compound  symmetry  case  method  remark  defect formation enthalpy ΔH$_{f}$ [eV]
W$_{2}$MoSi$_{6}$  Fmmm, #69  neutral Si vacancy (V$_\text{Si}$) (next to 3 Mo, 5 Si and 2 W), 27-atom cell, from the pure elements  DFT (r2SCAN)  -  2.80
BiSbSTe$_{2}$  R3m, #160  neutral Te self-interstitial (Te$_\text{i}$), 35-atom cell, from the pure elements  PET-MAD-S 1.6+D3(BJ) (machine-learned potential)  -  2.02
CuP2  P21/c  neutral P vacancy (5-fold site), 24-atom cell, P-rich  PET-OMat-S+D3(BJ) (machine-learned potential)  -  2.32
TiSn$_{3}$S$_{8}$  R$\bar{3}$m, #166  neutral Ti self-interstitial (Ti$_\text{i}$), 24-atom cell, from the pure elements  PET-OMAD-S (machine-learned potential)  -  -2.29
GeSi3O8  C2  neutral O vacancy (site 4 of 4), 24-atom cell, from the pure elements  SevenNet-0+D3(BJ) (machine-learned potential)  -  5.29
Ga$_{5}$P$_{3}$AsSb  Cm, #8  neutral Ga vacancy (V$_\text{Ga}$) (site 5 of 5), 30-atom cell, from the pure elements  PET-OMat-S+D3(BJ) (machine-learned potential)  -  1.34
ZrW$_{2}$  I4$_{1}$/amd, #141  neutral W vacancy (V$_\text{W}$), under -2.4% of biaxial strain in the (001) plane, 24-atom cell, W-rich  LAK  doubtful: it includes the strain energy of another functional's geometry  4.13
InAlN$_{2}$  I$\bar{4}$2d, #122  neutral Al vacancy (V$_\text{Al}$), 32-atom cell, from the pure elements  DFT (PBEsol)  -  9.64
NbSi$_{3}$C$_{4}$  P3m1, #156  neutral C vacancy (V$_\text{C}$) (site 2 of 4), 32-atom cell, from the pure elements  DFT (PBE)  doubtful: it includes the strain energy of another functional's geometry  2.33
ScGa$_{2}$AlO$_{6}$  R3, #146  neutral Ga vacancy (V$_\text{Ga}$) (site 2 of 2), 40-atom cell, from the pure elements  PET-OMat-S (machine-learned potential)  -  7.91
GeSi$_{5}$N$_{8}$  Pm, #6  neutral N vacancy (V$_\text{N}$) (site 4 of 8), 28-atom cell, from the pure elements  DFT (LDA)  doubtful: it includes the strain energy of another functional's geometry  4.20
NbRu$_{2}$Al  P4/mmm, #123  neutral Ru vacancy (V$_\text{Ru}$), 32-atom cell, from the pure elements  WC  doubtful: it includes the strain energy of another functional's geometry  2.47
In$_{2}$GaAlN$_{4}$  I$\bar{4}$, #82  neutral N vacancy (V$_\text{N}$), 32-atom cell, from the pure elements  DFT (PBE)  -  2.39
Ge3Si  Cm  neutral Ge vacancy (site 8 of 9), 36-atom cell, Si-rich  r2SCAN+rVV10  doubtful: it includes the strain energy of another functional's geometry  3.25
alpha-Ti  P6$_{3}$/mmc, #194  neutral H interstitial defect (H$_\text{i}$), 36-atom cell, from the pure elements  DFT (r2SCAN)  -  -0.51
HfCoNiSi$_{2}$  C2/m, #12  neutral Hf vacancy (V$_\text{Hf}$), 30-atom cell, from the pure elements  DFT (PBEsol)  -  3.99
AuCrS₂  R3̄m, no. 166  neutral O interstitial, 28 atoms per supercell, pure elements as reference  DFT (PBE)  -  0.99
SnGeO$_{4}$  Cmmm, #65  neutral Sn vacancy (V$_\text{Sn}$), 24-atom cell, from the pure elements  LAK  doubtful: it includes the strain energy of another functional's geometry  12.11
LiCr$_{3}$O$_{8}$  Pnnm, #58  neutral Cr vacancy (V$_\text{Cr}$) (4-fold site), 48-atom cell, from the pure elements  r2SCAN+rVV10  not the ground state; doubtful: it includes the strain energy of another functional's geometry  9.66
L10 MnPd  P4/mmm  neutral Mn-on-Pd antisite, 32-atom cell, Pd-rich  DFT (PBE)  -  1.82
Ga8Se5S3  P3m1  neutral Se vacancy (site 5 of 5), 48-atom cell, from the pure elements  PBE+D3(BJ)  -  2.60
CdHgZn$_{6}$S$_{8}$  P3m1, #156  neutral S vacancy (V$_\text{S}$) (site 1 of 8), 48-atom cell, from the pure elements  PET-MAD-S 1.6 (machine-learned potential)  -  2.29
Cd$_{4}$S$_{2}$SeTe  R3m, #160  neutral Cd vacancy (V$_\text{Cd}$) (next to 1 S and 3 Se), 32-atom cell, from the pure elements  WC  doubtful: it includes the strain energy of another functional's geometry  2.80
KAuF$_{4}$  I4/mcm, #140  neutral antisite Au on the K sublattice (Au$_\text{K}$), 24-atom cell, from the pure elements  PBE+D3(BJ)  -  6.28